4-atom Ir cluster adsorbed on Si(111) whose top Si atoms each carry one CH<sub>3</sub>, lowest-energy geometry found, no chemical reaction with the support by r2SCAN+rVV10 (remark: this method missed its lab check) -> E/atom above the bulk metal 3.91 eV, per-atom atomization energy of the supported cluster, to free atoms and the bare surface 3.67 eV
Ni2Si [Pnma] by RPBE + defect scattering theory (remark: not checked against measurements) -> Δρ<sub>0</sub> per at.% excess Ni, Ni_Si antisite-compensated, dilute limit 18.8 μΩ·cm, residual resistivity per at.% excess Si in the dilute limit, with Ni vacancies at the 4c Ni site having Si as nearest neighbor at 2.29 Å 29.6 μΩ·cm
RuO adsorbed on the (100) facet of RuAl with Al as the terminating layer by rev-vdW-DF2 -> shortest interfacial Ru–Al bond, adsorbate Ru to surface Al 2.36 angstrom, minimum Ru(ads)-Ru(surf) bond distance 2.89 angstrom, shortest interfacial O–Al bond, adsorbate O to surface Al 1.91 angstrom, Ru–O bond distance in the adsorbate 2.00 angstrom
CH3CH2CH3 adsorbed on Al/Rh-terminated RhAl(110) by optB88-vdW//rev-vdW-DF2 (remark: the same calculation in rev-vdW-DF2 missed its lab check) -> ΔE<sub>ads</sub> (negative for stable adsorption) -0.43 eV, formation energy relative to CH<sub>4</sub>(g) and H<sub>2</sub>(g) 0.90 eV
gaseous RuBr by ωB97M-V//PBE0-D3(BJ) (remark: spin-orbit coupling is treated only roughly) -> ground-spin-state multiplicity 4
amorphous SiO<sub>2</sub> with 4.1 OH/nm², reaction [C2H2N3]* + HfCl4 → Cl* + [C2H2N3]HfCl3 at a full inhibitor layer of 1,2,4-triazole (bound by triazole + OH* → C2H2N3* + H2O; 3.4 per nm²), less one molecule per cell,, in-plane cell area 1.45 nm², pressure of the gas 10 Pa by transition-state theory on r2SCAN+rVV10 (remark: not checked against measurements; one patch of a glass that a learned potential made; the slab has a lower form; with estimated vibrations) -> log10 of the site-normalized net reaction rate in s⁻¹ at 150 °C, with competing channels neglected -6.9, log10 of the site-normalized net reaction rate in s⁻¹ at 250 °C, with competing channels neglected -3.1, log10 of the site-normalized net reaction rate in s⁻¹ at 350 °C, with competing channels neglected -1.6
gaseous Sb(CF3)Cl2, name: dichloro(trifluoromethyl)antimony by ωB97M-V without VV10//ωB97X-D3(BJ) (remark: not checked against measurements) -> mean static electronic polarisability 12.5 Å^3
a-InGaZnO<sub>4</sub> obtained at a quenching rate of 270 K ps⁻¹, O atom (bonded to 2 Ga and 2 Zn at 1.84 to 2.26 Å), no defects, quench #8 by LAK on r2SCAN geometries (remark: such values missed their lab check; a learned potential made the glass) -> C_Q(¹⁷O) -3.13 MHz